Calculated properties

RuCuAl2 (space group P4/mmm) (-1% biaxial strain in the (100) plane) was studied in GGA-PBE, where its volume equals 13.3 Å³ per atom.
LaNi2Sn2 (space group I4/mmm) was studied in GGA-PBEsol, where its formation energy equals -0.56 eV per atom.
delta-MoN (space group P63mc) (+2% biaxial strain in the (0001) plane, other dimensions held) was studied in GGA-PBEsol, where its density of states within about 0.4 eV of the Fermi level equals 0.397 states/eV per atom, its energy relative to the unstrained cell equals 17.28 meV/atom and its mean in-plane stress, positive in tension equals 14.22 GPa.
MoWS4 (space group P-6m2) (+0.5% biaxial strain in the (0001) plane) was studied in PET-OMat-S+D3(BJ) (machine-learned potential), where its volume equals 17.7 Å³ per atom.
Si5C2Ge2Sn (space group R3m) was studied in rSCAN, where its density of states within about 0.2 eV of the Fermi level equals 0.207 states/eV per atom.
An isolated sheet of Bi3AsSe6 (+1.2% uniaxial strain along a shortest lattice vector) was studied in r²SCAN (remark: doubtful), where its electron affinity equals 5.24 eV.
hafnium(IV) chloride (space group P2/c) (+1.5% biaxial strain in the (001) plane) was studied in PBE0@PBE, where its calculated smallest direct gap equals 6.280 eV.
Within HSE, Sc2AlGa3As6 (space group Cm) (at 1.5 GPa) is found to have a calculated band gap of 0.00 eV.